Simulation summary

Q: What does r2SCAN+rVV10 give for Ca$_{2}$Sc$_{2}$Bi$_{2}$P [I4/mmm]?
A: The mean Bader charge (Ca) is 1.41 e, the mean Bader charge (Sc) is 1.53 e, the mean Bader charge (Bi) is -1.87 e and the mean Bader charge (P) is -2.12 e.

Q: What does r2SCAN+rVV10 give for C$_{3}$H$_{12}$BiCl$_{3}$N$_{6}$S$_{3}$ [Cc]?
A: The mean Bader charge (Bi) is 1.56 e, the mean Bader charge (C) is 1.10 e, the mean Bader charge (N) is -1.30 e, the mean Bader charge (H) is 0.48 e, the mean Bader charge (S) is -0.23 e and the mean Bader charge (Cl) is -0.71 e.

Q: What does r²SCAN give for Y$_{2}$Au$_{2}$Al$_{3}$ [C2/m]?
A: The mean Bader charge (Y) is 1.65 e, the mean Bader charge (Au) is -2.63 e and the mean Bader charge (Al) is 0.65 e.

Q: What does r²SCAN give for Ba$_{3}$Sr$_{2}$In$_{4}$ [P-3m1]?
A: The mean Bader charge (Ba) is 1.00 e, the mean Bader charge (Sr) is 1.24 e and the mean Bader charge (In) is -1.37 e.

Q: What does r²SCAN give for LaCuAs2 [Fmm2]?
A: The mean Bader charge (La) is 1.60 e, the mean Bader charge (Cu) is 0.12 e and the mean Bader charge (As) is -0.86 e.

Task: estimate the r²SCAN result for Ba$_{3}$Ti$_{2}$O$_{7}$ [Fmm2].
Answer: mean Bader charge (Ba) 1.56 e, mean Bader charge (Ti) 2.29 e and mean Bader charge (O) -1.32 e

Task: estimate the r²SCAN result for Y$_{5}$GeS$_{4}$ [I4/m].
Answer: mean Bader charge (Y) 1.75 e, mean Bader charge (Ge) -2.17 e and mean Bader charge (S) -1.65 e

Q: What does r²SCAN give for ScMgNi$_{2}$ [Fm-3m]?
A: The mean Bader charge (Sc) is 1.49 e, the mean Bader charge (Mg) is 1.55 e and the mean Bader charge (Ni) is -1.52 e.

Task: estimate the r²SCAN result for Ba$_{2}$Zn(PO$_{4}$)$_{2}$ [C2/m].
Answer: mean Bader charge (Ba) 1.68 e, mean Bader charge (Zn) 1.41 e, mean Bader charge (P) 3.85 e and mean Bader charge (O) -1.56 e

Task: estimate the r²SCAN result for Lu$_{3}$Ir [Pnma].
Answer: mean Bader charge (Lu) 1.04 e and mean Bader charge (Ir) -3.11 e

Q: What does r²SCAN give for Y3Au7Si4 [C2/m]?
A: The mean Bader charge (Y) is 1.80 e, the mean Bader charge (Au) is -0.87 e and the mean Bader charge (Si) is 0.17 e.

Task: estimate the r²SCAN result for Y$_{10}$Ga$_{3}$As$_{3}$ [P-62m].
Answer: mean Bader charge (Y) 1.39 e, mean Bader charge (Ga) -2.34 e and mean Bader charge (As) -2.07 e

Q: What does r²SCAN give for NbV4Mn5 [P4/mmm]?
A: The mean Bader charge (Nb) is 0.35 e, the mean Bader charge (V) is 0.58 e and the mean Bader charge (Mn) is -0.53 e.

Q: What does r2SCAN+rVV10 give for Rb$_{2}$TlGaBr$_{4}$ [P2/m]?
A: The mean Bader charge (Rb) is 0.83 e, the mean Bader charge (Tl) is 0.67 e, the mean Bader charge (Ga) is 0.68 e and the mean Bader charge (Br) is -0.75 e.

Q: What does r²SCAN give for HgCd$_{2}$O$_{3}$ [Imm2]?
A: The mean Bader charge (Hg) is 0.91 e, the mean Bader charge (Cd) is 1.22 e and the mean Bader charge (O) is -1.12 e.

Task: estimate the r²SCAN result for Cs3GaSn4 [Pmmn].
Answer: mean Bader charge (Cs) 0.70 e, mean Bader charge (Ga) -0.28 e and mean Bader charge (Sn) -0.45 e

Task: estimate the r²SCAN result for Y$_{2}$V$_{4}$Si$_{3}$C$_{3}$ [C2/c].
Answer: mean Bader charge (Y) 1.63 e, mean Bader charge (V) 1.25 e, mean Bader charge (Si) -0.95 e and mean Bader charge (C) -1.80 e

Task: estimate the r²SCAN result for AgRhS$_{2}$ [R3m].
Answer: mean Bader charge (Ag) 0.43 e, mean Bader charge (Rh) 0.62 e and mean Bader charge (S) -0.52 e

Task: estimate the r²SCAN result for Sr$_{3}$Ni$_{4}$Ir$_{2}$ [C2/m].
Answer: mean Bader charge (Sr) 1.31 e, mean Bader charge (Ni) -0.38 e and mean Bader charge (Ir) -1.20 e

Q: What does r2SCAN+rVV10 give for Rb2BaO2 [P21/c]?
A: The mean Bader charge (Rb) is 0.77 e, the mean Bader charge (Ba) is 1.39 e and the mean Bader charge (O) is -1.47 e.

Q: What does r2SCAN+rVV10 give for Ba$_{4}$PHS$_{2}$ [Imma]?
A: The mean Bader charge (Ba) is 1.40 e, the mean Bader charge (P) is -1.89 e, the mean Bader charge (H) is -0.78 e and the mean Bader charge (S) is -1.47 e.

Task: estimate the r²SCAN result for ScCoRh$_{2}$B [P4/mmm].
Answer: mean Bader charge (Sc) 1.67 e, mean Bader charge (Co) -0.06 e, mean Bader charge (Rh) -0.72 e and mean Bader charge (B) -0.18 e

Task: estimate the r²SCAN result for RhPt$_{9}$Ga$_{2}$ [P4/mmm].
Answer: mean Bader charge (Rh) 0.31 e, mean Bader charge (Pt) -0.26 e and mean Bader charge (Ga) 1.01 e

Task: estimate the r²SCAN result for high-temperature BaSiO$_{3}$.
Answer: mean Bader charge (Ba) 1.66 e, mean Bader charge (Si) 3.30 e and mean Bader charge (O) -1.65 e